DFT results

compound  space group  method  e-ph-limited resistivity at 300 K, minimised over current direction [micro-ohm cm]  resistivity anisotropy ρ_max/ρ_min  electron-phonon resistivity at 77 K in the Ziman approximation [micro-ohm cm]  temperature coefficient of the phonon-limited resistivity at 300 K [% per K]  Drude scattering time τ at 300 K [fs]  plasma frequency (PBEsol) [eV]
LiHf3Te6  P-3m1  DFT-PBEsol  53.86  12.49  17.34  0.341  6.8  3.03